First-principles data

Q: What does r2SCAN meta-GGA give for a (130)-oriented Ta3SnC surface (Cmcm)?
A: The E_vac − EF is 4.18 eV.